First-principles data

GaTe, sheet by HSEsol → theoretical Eg 2.17 eV
tetragonal SrTiO₃ [P4mm] by mBJ → CBM effective mass 0.83 m_e; vs measured: SrTiO3 (phase not stated): electron mass 5.1 m_e (7.5e+19 carriers per cm³, 4.2 K, density-of-states, all ellipsoids, n-type hydrogen-reduced, magnetic susceptibility)
Ga4AsPSb2 [P-4m2], 2 + 2 superlattice by PBE → theoretical Eg 0.00 eV
InGaAlAs2Sb [Pmn21], 2 + 2 superlattice by PET-OMat-S (machine-learned potential) → E_f -0.24 eV per atom
PtSe₂, nanosheet, bilayer, parallel stacking, Se over Se by PBE+D3(BJ) → EA 4.48 eV
tetragonal Li₄Ag₂BiSb [P4̄m2], superlattice, 1/1 stacking by r2SCAN → density ρ 6.366 g/cc, mean nearest-neighbour distance 2.875 Å, lattice parameter a 4.725 Å, c-axis length 6.710 Å, average bond length from Bi to its 8 closest atoms 2.926 Å, average bond length from Sb to its 8 closest atoms 2.869 Å
monoclinic In₂GaAsPSb [Pm], superlattice, 1/1 stacking by PET-OMat-S (machine-learned potential) → Hill shear modulus 23.03 GPa, modulus of elasticity (Hill average) 59.43 GPa
orthorhombic W₂Re [Fmmm] by PBEsol → DOS near EF (about ±0.4 eV) 0.760 states/eV per atom